First-principles data

Formula  Symmetry  Case  Theory  Remark  Result
Ta<sub>2</sub>O<sub>5</sub> (amorphous)  -  reaction Ta-O + HCl → Ta-Cl + H-O of one molecule with one Ta-O bond, attack at the Ta of one TaO5 unit, 1.92 Å bond picked for low final-state energy, leaving O shared by 2 Ta with a bridging angle of 132°  r2SCAN on r2SCAN+rVV10 geometries  the same calculation in r2SCAN+rVV10 missed its lab check on reaction energies; a learned potential made the glass; other bonds change too; the search is unsure in glasses with a metal; the molecule splits at another bond first; the attacked bond doesn't fully break  energy of the product minus that of the free molecule plus the empty glass -0.72 eV
solid Os(C8H10O)(acac)2 (C8H10O has SMILES C1=CC2CC=CC(C1)O2)  -  molecular solid, space group: P-1, formula units per primitive cell: 2, packing: hypothetical, from the Ru analog  PBE0-D4//rev-vdW-DF2  the same calculation in rev-vdW-DF2 missed its lab check on differences between like compounds  ΔE<sub>sub</sub> (static, no vibrations) 129.0 kJ/mol; Δ<sub>sub</sub>H at 298 K 122.7 kJ/mol; dispersion component (D4) of the static energy of sublimation 141.6 kJ/mol
Ge–Si bond cleavage in GeH<sub>2</sub>(SiH<sub>3</sub>)-SiH<sub>3</sub> (a cluster model of SiGe) by F⁻ in aqueous solution  -  with 2 extra water molecules treated explicitly, 1 mol L⁻¹ etchant, direct pathway involving no adduct  ωB97M-V/C-PCM//B3LYP-D4  this method missed its lab check; ωB97M-V's barriers for Ge and SiGe are far above those from measured etch rates  overall free-energy barrier ΔG‡ (25 °C, largest climb from the reactants or any earlier minimum) 151.1 kJ/mol; log10 of the per-bond transition state theory rate in s⁻¹ at 25 °C in 1 M etchant -13.7
CdTe (F-43m) with As on 1.56% of the Te sites (2.3×10²⁰ cm⁻³)  -  periodic array of neutral dopants, at the undoped r2SCAN+rVV10 lattice, no spin-orbit coupling  DFT-r2SCAN  the same calculation in HSE06 missed its lab check  computed change in E<sub>g</sub> with doping (host-like valence edge to host-like conduction edge) -0.043 eV
zero-bias junction of FE Hf<sub>0.5</sub>Zr<sub>0.5</sub>O<sub>2</sub>(001) (Pca2_1) with B-terminated TiB<sub>2</sub>(0001) on both sides  -  thickness = 8 cation planes, ordered alloy configuration, misfit strain applied to the AlB<sub>2</sub>-type TiB<sub>2</sub> electrodes, abrupt interfaces and a single domain assumed, polarization w.r.t. nonpolar cubic fluorite  TASK on r2SCAN+rVV10 geometries  the same calculation in HSE06 missed its lab check  hole Schottky barrier height with polarization pointing toward the interface 1.93 eV
Si<sub>2</sub>N<sub>2</sub>O  Cmc2<sub>1</sub>  Cr<sub>Si</sub> center, total spin moment of 3 μB in the -3 charge state and 4 μB in the -4 charge state  DD-r2SCAN  one charge is never the lowest (negative U); the same atoms are lower as another defect; the spin is unsure; an unsure charge correction; such values missed their lab check  vertical emission energy for radiative capture of an electron by the defect in charge state -3 0.26 eV; vertical optical transition energy for electron ionization at q = -4 1.97 eV; vertical photoluminescence energy for hole capture at charge -4 6.08 eV; vertical photoionization energy for hole emission from charge state -3 7.79 eV
Na on Ir's site in amorphous Ir45Ta55  -  mean over sites  RPBE on r2SCAN geometries  not checked against measurements; a learned potential made the glass; only 2 sites gave a value  substitutional energy with respect to bulk sodium and bulk iridium 3.44 eV
α-cristobalite SiO<sub>2</sub>(101) with a single-silanol density of 4.9 nm⁻²  -  band of the symmetric C-H stretch of CH3 bonded to O (one mode per cell) at the reacting site after the step O-H* + SiMe3(OMe) → O-SiMe2(OMe)* + CH4, cell area 1.6 nm²  DFT-PBEsol  not checked against measurements; the product may have lower forms; rough, from few k-points  sum of the two in-plane components of the infrared intensity per cell 9.6 km/mol
cubic Y2O3  Ia-3  Ca on Y's site next to Hf on Y's site, in its lowest form at each charge  DFT-HSE06  not checked against measurements  (1+/0) level relative to the valence band maximum 0.40 eV; linear pressure coefficient of ε(+1/0) − E<sub>VBM</sub> -8 meV/GPa; pressure coefficient of E<sub>C</sub> − ε(+1/0) 37 meV/GPa
dicobalt hexacarbonyl tert-butylacetylene adsorbed on bare rutile SnO2(110)  -  molecular adsorption, coverage 0.78 nm⁻²  ωB97M-V//r2SCAN+rVV10  not checked against measurements; depends on the slab's thickness  adsorption energy, negative when adsorption is favourable -1.69 eV
hydroxyl-terminated monoclinic HfO<sub>2</sub>(-111) with 2.3 terminal and 2.3 bridged OH per nm²  -  band of the torsion of OH bonded to Hf (mixed with the motion of the slab's own bonds; one mode per cell) at the reacting site before the step O-H* + SiCl4 → O-SiCl3* + HCl, cell area 1.3 nm²  DFT-PBEsol  such values missed their lab check in r2SCAN+rVV10; less sure, as it couples to atoms that were held  harm. freq. 553 1/cm
HCOOH* → HCO* + OH* on ruthenium(0001) with a preadsorbed chd layer of 1.9 molecules per nm²  -  1.59 nm² cell, chd: 1,3-cyclohexadiene  RPBE//rev-vdW-DF2  the clean surface's cell may differ in width  transition-state energy relative to that on the clean surface, both referenced to the gas phase 0.21 eV
AlN (amorphous)  -  reaction Al-N + H2S → Al-SH + H-N of one molecule with one Al-N bond, attack at the Al of one AlN4 unit, on a typical 1.9 Å bond whose leaving N is shared by 4 Al at 112°, 116° and 121° to it  PBE0-D3(BJ) on r2SCAN+rVV10 geometries  a learned potential made the glass  computed HOMO–LUMO gap at Γ of the initial molecule-free cell 4.45 eV
amorphous indium gallium oxide with an atomic In:Ga ratio of 1:2  -  O atom (neighbours Ga at 1.79 Å (which has 4 O), Ga at 1.89 Å (5 O), Ga at 2.00 Å (6 O)), pristine, quenched model 2, 1 eV broadening, energies calibrated against the measured ZnO peak  LAK with a full core hole on r2SCAN geometries  not checked against measurements; a learned potential made the glass  oxygen K-edge photoabsorption cross section at peak 1 of 3 1.40 Mb; cross section at the 2nd of 3 maxima in the O K-edge NEXAFS 0.86 Mb; O K-edge XANES peak cross-section (peak 3 of 3) 0.65 Mb
reaction 3 HfI4(g) + 9/2 N2H4(g) → Hf3N4(s) + 3/2 N2(g) + 2 NH3(g) + 12 HI(g)  -  -  r2SCAN+rVV10//rev-vdW-DF2  this method missed its lab check, putting depositions too far uphill  ΔE<sub>rxn</sub> (electronic) 0.50 eV; thermodynamic driving force as ΔG of reaction at 200 °C, each gas at 1 bar -5.96 eV; thermodynamic driving force as ΔG of reaction at 300 °C, each gas at 1 bar -6.92 eV; thermodynamic driving force as ΔG of reaction at 400 °C, each gas at 1 bar -7.89 eV
the aqueous cleavage of the Si-Si bond of SiH2-SiH2 in the ring SiH2(SiH2)4 (a cluster model of amorphous silicon) by OH⁻  -  3 further explicit waters, etchant at 1 mol/L, associative path  r2SCAN-D4/SMD//B3LYP-D4  this method missed its lab check  relative Gibbs energy of the pre-reactive complex (25 °C, separated reactants as zero) 29.6 kJ/mol; ΔG<sub>TS1</sub> relative to the sum of the isolated reactants (Si–O bond making, T = 25 °C) 44.8 kJ/mol; relative free energy ΔG of the adduct IM1 at 25 °C (separated reactants taken as zero) 27.4 kJ/mol; free energy of the Si–Si cleavage transition state TS2 at 25 °C relative to the reactants at infinite separation 54.2 kJ/mol; relative Gibbs energy ΔG of INT2 (bond cleaved, incoming group bound to the central atom, 25 °C, separated reactants as zero) 14.5 kJ/mol; ΔG(separated reactants → H-transfer TS3) at 25 °C 14.9 kJ/mol
elementary step CH<sub>3</sub>CH<sub>2</sub>OH* → CH<sub>3</sub>CH<sub>2</sub>O* + H* on CO-covered Mo(110) with 10.7 preadsorbed CO per nm²  -  surface cell area 1.12 nm²  harmonic transition-state theory on optB88-vdW//rev-vdW-DF2  the same calculation in rev-vdW-DF2 missed its lab check on clean surfaces' barriers; any barrier to entering the layer is left out  log10 of the reactive sticking coefficient at 300 °C, neglecting site blocking by the layer -4.5
InP  F-43m  ordered alloy with Bi substituting for 1 of 8 P atoms, F-43m In<sub>8</sub>P<sub>7</sub>Bi cell, zero net charge, [111] tensile loading, transverse and shear stresses relaxed  RPBE  not checked against measurements; earlier instabilities weren't tested  ideal tensile strength (first maximum of the true stress) 7.64 GPa; engineering strain corresponding to the ideal tensile strength 13.3 %; Δσ<sub>ideal</sub>/σ<sub>ideal</sub>(pure host) -17.8 %
HfO<sub>2</sub>, tetragonal, S.G. P42/nmc, cation sites 3.12% Sr and 6.25% Nb  -  0 GPa, Hf<sub>29</sub>Nb<sub>2</sub>SrO<sub>64</sub> quasirandom supercell, single configuration  DFT-r2SCAN  the same calculation in r2SCAN+rVV10 missed its lab check; the tetragonal cell is distorted, and is tetragonal only on average  relative energy with respect to the ferroelectric Pca2_1 phase 45.5 meV per formula unit
initially bare MgO(100), then modified (O replaced by 2 F: 2.8 per nm²)  -  recoil ejection of F from the surface, kick along the outward normal to the F atom, which has 4 F-Mg bonds to the surface and lies 2.01 Å below the highest atom, 1.41 nm² cell at 0 K, one trajectory after a recoil of 17.41 eV  r2SCAN molecular dynamics  -  upward displacement of the F atom at 37.01 fs 3.51 Å; upward displacement of the F atom at 44.47 fs 4.00 Å; upward displacement of the F atom at 53.44 fs 4.55 Å; upward displacement of the F atom at 61.58 fs 5.02 Å
amorphous indium zinc oxide with an atomic In:Zn ratio of 1:5  -  Zn atom (bonded to 3 O; to 4 O without the defect; 1.76 Å from the defect) at an O vacancy (charge 0; the missing O was bonded to 4 Zn; nearest metals Zn at 1.6 Å, Zn at 1.7 Å, Zn at 1.8 Å, Zn at 2.0 Å and Zn at 3.4 Å)  LAK on r2SCAN geometries  such values missed their lab check; a learned potential made the glass  QCC C_Q for Zn-67 -28.9 MHz
bixbyite In<sub>2</sub>O<sub>3</sub>  -  As<sub>O</sub> center, net magnetization 0 μB (q = +5), 1 μB (q = +4), metastable geometry for q = +5  DFT-r2SCAN  it has rearranged away from the named sites; one charge is never the lowest (negative U); an unsure charge correction; one vibration describes it poorly; the host also self-traps holes; such barriers missed their lab check, and real ones can be far lower  classical activation energy for hole capture at charge +4, from the CC diagram 0.25 eV
hexagonal GaN  -  V<sub>N</sub>–In<sub>Ga</sub> center, energetically preferred configuration in each charge state  DFT-HSE06  not checked against measurements  ΔV<sub>rel</sub> (q = +2, E<sub>F</sub> = E<sub>V</sub>) 10.8 Å^3; Ω<sub>rel</sub> for q = +2 with E<sub>F</sub> at the conduction-band minimum 23.0 Å^3; strain derivative of the defect formation energy, dE_f/dε, for biaxial tension in the (001) plane, q = +2, E<sub>F</sub> at the VBM -240 meV/%; lowest slope of formation energy vs. tensile strain among defect orientations, uniaxial stress along [100], charge +2, Fermi level at the valence band maximum -107 meV/%; maximum strain derivative of the defect formation energy over orientations, uniaxial tension along [100], charge state +2, Fermi level at the VBM -69 meV/%
CF4 adsorbed on fluorinated anatase TiO2(101), with 5.2 terminal F and 5.2 bridging F per nm²  -  coverage 0.86 per nm², intact  HSE06-D3//r2SCAN+rVV10  not checked against measurements  adsorption energy, negative when adsorption is favourable -0.17 eV